DFT results

crystal; case; method; remark; result
amorphous HfO2 with 6.7 OH per nm²; "MoO2Cl2 adsorbed on a full inhibitor layer of 3-hexyne (bound by hexyne + H* → C6H11*; 2.5 per nm²), less one molecule per cell,, 1.19 nm² cell"; r²SCAN+rVV10; "not checked against measurements; includes a rearrangement of the surface; one patch of a glass that a learned potential made"; energy of molecular adsorption, with negative values meaning bound -0.96 eV
TiN(111), with a full layer of NH in the places of the next N; reaction N-H* + MoOCl4 → N-MoCl4(OH)*, 0.93 nm² cell; rev-vdW-DF2//r²SCAN+rVV10; not checked against measurements; reaction energy from the separated reactants to the adsorbed products -0.85 eV
bare Cu(111) surface; "reaction [C6H5N]H* + HfCp(OMe)3 → [C6H5N]Hf(C5H5)(OMe)2* + MeOH (HfCp(OMe)3 = (cyclopentadienyl)trimethoxohafnium) at a full inhibitor layer of aniline (bound by aniline → C6H6N* + ½ H2; 5.4 per nm²), less one molecule per cell,, supercell area of 1.48 nm²"; r²SCAN+rVV10; -; "transition-state H–O distance (reacting atoms) 1.18 Å; transition-state Hf–N distance (reacting atoms) 2.26 Å; transition-state N–H distance (reacting atoms) 1.29 Å; transition-state Hf–O distance (reacting atoms) 2.18 Å"
bare Ru(0001) surface; "reaction HfCp(NMe2)3 → Hf(C5H5)(NMe2)2* + NMe2* (HfCp(NMe2)3 = (cyclopentadienyl)tris(dimethylamido)hafnium) at a full inhibitor layer of octylphosphonic acid (bound by OctPO3H2 → PC8H18O3* + ½ H2; 5.7 per nm²), less one molecule per cell,, surface cell area 1.57 nm², p = 10 Pa"; transition-state theory on optB88-vdW//r²SCAN+rVV10; "not checked against measurements; a surface atom is drawn up, over an unknown barrier; from a constrained structure, not a true saddle; the reference layer relaxed to a lower form; with estimated vibrations"; log10 of the rate constant from the adsorbed state in s⁻¹ at 250 °C -66.1
OH-terminated wz-CoO(0001), 5.7 bridge-bonded OH per nm², a model for cobalt's native oxide; reaction HfCp(NMe2)3 → Hf(C5H5)(NMe2)2* + NMe2* (HfCp(NMe2)3 = (cyclopentadienyl)tris(dimethylamido)hafnium), supercell area of 1.40 nm²; HSE06-D3(BJ)//r²SCAN+rVV10; "r2SCAN+rVV10 missed its lab check on barriers; a lower path may exist; includes a rearrangement of the surface"; surface reaction barrier starting from the adsorbed state 0.53 eV
Si0.5Ge0.5(100):OH,H with OH on Si and H on Ge in each dimer, alternating sides along the row; "tetrakis(dimethylamido)hafnium adsorbed on a full inhibitor layer of (dimethylamino)trimethylsilane (bound by SiMe3(NMe2) + H* → SiC3H9* + C2H7N; 3.3 per nm²), less one molecule per cell,, supercell area of 1.22 nm²"; transition-state theory on optB88-vdW//r²SCAN+rVV10; "not checked against measurements; one random arrangement of the alloy; with estimated vibrations"; "k_B T² d ln k_des/dT for molecular desorption at 250 °C 0.95 eV; 150 °C rate constant for desorption as the intact molecule, as log10(k/s⁻¹) 7.8; 250 °C rate constant for desorption as the intact molecule, as log10(k/s⁻¹) 10.0; 350 °C rate constant for desorption as the intact molecule, as log10(k/s⁻¹) 11.4"
Cu(111) (clean) vs. a-SiO2 (4.1 OH nm⁻²); initial uptake of dicarbonyl(cyclopentadienyl)cobalt with no inhibitor, gas-phase precursor at a pressure of 10 Pa; transition-state theory on r²SCAN+rVV10 (no better than guessing on published processes); "this method missed its lab check on sticking probabilities; first steps on ideal surfaces, not a film's selectivity; one patch of a glass that a learned potential made; the limits are for a further step that takes 1 s or no time; the slab has a lower form; this approach missed its lab check on selectivity; uptake on Cu(111) may be too high; uptake on SiO2 may be too low"; "lower limit of log10 of the uptake-rate ratio Cu(111)/SiO2 at 250 °C 12.7; lower limit of log10 of the uptake-rate ratio Cu(111)/SiO2 at 350 °C 10.7; upper end of the range of log10(rate on Cu(111) / rate on SiO2) for uptake at 250 °C 15.4; upper end of the range of log10(rate on Cu(111) / rate on SiO2) for uptake at 350 °C 13.6"
amorphous WO3 with 4.1 OH/nm² (model of the native oxide on W); "reaction O-[C6H11]* + HfCl4 → O-HfCl3* + [C6H11]Cl at a full inhibitor layer of 3-hexyne (bound by hexyne + H* → C6H11*; 2.7 per nm²), less one molecule per cell,, supercell area of 1.46 nm²"; rev-vdW-DF2//r²SCAN+rVV10; "not checked against measurements; one patch of a glass that a learned potential made; other bonds change too"; "reaction energy from the separated reactants to the adsorbed products -0.71 eV; ΔE_rxn (separated reactants → separated products) -0.20 eV"